Calculated properties

SnSiO4 (Cmmm), +3% biaxial strain in the (001) plane, other dimensions held by CHGNet 0.3.0 (machine-learned potential) -> lowest zone-centre optic mode frequency (negative when imaginary) 145.6 cm⁻¹
Nb3CP2 (P-3m1) by MACE-MPA-0 (machine-learned potential) -> lowest zone-centre optic mode frequency (negative when imaginary) 47.73 cm⁻¹
Ruddlesden-Popper Sr2TiO4, P = 5 GPa by PET-OMAD-S (machine-learned potential) -> lowest zone-centre optic mode frequency (negative when imaginary) 125.0 cm⁻¹
Pb2LaNbO6 (C2/m) by MACE-MPA-0 (machine-learned potential) -> lowest zone-centre optic mode frequency (negative when imaginary) -58.32 cm⁻¹
HfPtS2Se2 (Imm2) by MACE-MPA-0 (machine-learned potential) -> lowest zone-centre optic mode frequency (negative when imaginary) 38.00 cm⁻¹
delta-TiH2, -1.2% [111] uniaxial strain by DFT (LDA) -> lowest zone-centre optic mode frequency (negative when imaginary) 1162 cm⁻¹
S (P3221) by DFT-r2SCAN (remark: doubtful: it relaxed to a cell whose proportions differ from the given one's by over 8%) -> lowest zone-centre optic mode frequency (negative when imaginary) 92.95 cm⁻¹
ordered InSb0.5As0.5 (P-4m2), +3% [001] uniaxial strain by WC -> lowest zone-centre optic mode frequency (negative when imaginary) 33.14 cm⁻¹
antiperovskite Sc3AlC (Pm-3m) by PET-OMat-S (machine-learned potential) -> lowest zone-centre optic mode frequency (negative when imaginary) 182.9 cm⁻¹
ordered NaTa0.5Nb0.5O3 (R3), +1.5% (0001) biaxial strain, out-of-plane dimension fixed by PET-OMat-S (machine-learned potential) -> lowest zone-centre optic mode frequency (negative when imaginary) 131.2 cm⁻¹
YLuAl2O6 (P-3m1) by MACE-MPA-0+D3(BJ) (machine-learned potential) -> lowest zone-centre optic mode frequency (negative when imaginary) 97.33 cm⁻¹
cubic perovskite CsCaF3 (Pm-3m), +2.25% shear strain between [110] and [001] by DFT-PBEsol -> lowest zone-centre optic mode frequency (negative when imaginary) 80.26 cm⁻¹, ε_∞ (isotropic average) 2.399, long-wavelength refractive index n_∞ averaged over polarisation directions 1.549
RuGe2 (Cmce) by MACE-MPA-0 (machine-learned potential) -> lowest zone-centre optic mode frequency (negative when imaginary) 26.65 cm⁻¹
CuO (P63mc) by DFT-PBE -> lowest zone-centre optic mode frequency (negative when imaginary) 74.81 cm⁻¹
BaAl2HfO6 (R3) by PET-OMat-S (machine-learned potential) -> lowest zone-centre optic mode frequency (negative when imaginary) 150.9 cm⁻¹
SnO, sheet by DFT-PBEsol -> lowest zone-centre optic mode frequency (negative when imaginary) 108.5 cm⁻¹
ordered Zr0.5Hf0.5N (Pmmn) by PET-OMat-S (machine-learned potential) -> lowest zone-centre optic mode frequency (negative when imaginary) 109.6 cm⁻¹
InAl2PAs2 (Imm2) by DFT-PBE -> lowest zone-centre optic mode frequency (negative when imaginary) 76.55 cm⁻¹
CdZn3O4 (Amm2), +3% biaxial strain in the (001) plane by DFT-PBE -> lowest zone-centre optic mode frequency (negative when imaginary) 60.13 cm⁻¹
PbCdSSe (P4/mmm) by SevenNet-l3i5 (machine-learned potential) -> lowest zone-centre optic mode frequency (negative when imaginary) -87.19 cm⁻¹
CdCl2 (R-3m) by PBE+D3(BJ) -> lowest zone-centre optic mode frequency (negative when imaginary) 126.6 cm⁻¹, ε_∞ (isotropic average) 3.470, long-wavelength refractive index n_∞ averaged over polarisation directions 1.863, optical birefringence (extraordinary minus ordinary) -0.164 [experiment: refractive index 1.85 (at 589 nm, middle principal value)]
AuAlS2 (P-3m1) by MACE-MPA-0 (machine-learned potential) -> lowest zone-centre optic mode frequency (negative when imaginary) -85.67 cm⁻¹
ordered Ta0.5Nb0.5C (P4/mmm), +1.5% [110] uniaxial strain by PET-OMat-S (machine-learned potential) -> lowest zone-centre optic mode frequency (negative when imaginary) 157.5 cm⁻¹
wurtzite MgO by DFT-PBE -> lowest zone-centre optic mode frequency (negative when imaginary) 199.1 cm⁻¹
cubic SrTiO3 (Pm-3m), +1% [110] uniaxial strain by rigid-ion Morse (force field) -> lowest zone-centre optic mode frequency (negative when imaginary) 163.3 cm⁻¹
MgZn3O4 (I-42m) by PET-OMat-S+D3(BJ) (machine-learned potential) -> lowest zone-centre optic mode frequency (negative when imaginary) 134.3 cm⁻¹
STAS (Sr3Al3Si2TaO14) by SevenNet-l3i5+D3(BJ) (machine-learned potential) -> lowest zone-centre optic mode frequency (negative when imaginary) 80.47 cm⁻¹
wurtzite InAs (P63mc), (11-20) biaxial strain, ε = -0.5% by PET-OMat-S (machine-learned potential) -> lowest zone-centre optic mode frequency (negative when imaginary) 39.74 cm⁻¹
2H-GaAs, -1.5% [11-20] uniaxial strain by GFN1-xTB (tight binding) -> lowest zone-centre optic mode frequency (negative when imaginary) 46.20 cm⁻¹
diamond (C), (110) biaxial strain, ε = +2% by GFN1-xTB (tight binding) -> lowest zone-centre optic mode frequency (negative when imaginary) 1251 cm⁻¹
trigonal Te (P3121), +2% (0001) biaxial strain, out-of-plane dimension fixed by CHGNet 0.3.0 (machine-learned potential) (remark: doubtful: it relaxed to a cell whose proportions differ from the given one's by over 8%) -> lowest zone-centre optic mode frequency (negative when imaginary) 11.82 cm⁻¹
Ga3SbAs2 (P3m1) by DFT-PBE -> lowest zone-centre optic mode frequency (negative when imaginary) 44.50 cm⁻¹